Calculated properties

Q: What does HSE06 + SOC give for hole-type charge carriers in Al₂TeO₆ (P4₂/mnm)?
A: The Seebeck coefficient α for a doping density of 1e+21/cm³ at room temperature is 44 μV/K.